1. K3OBr (P4/mbm), (100) surface, 10.9 Å film: LDA electron affinity χ 1.33 eV
2. D011 NiAl$_3$, cadmium atom occupying an aluminum lattice site (CdAl) (3-fold site), 1-in-24 replacement: HSE06 substitution energy E$_{sub}$ 1.06 eV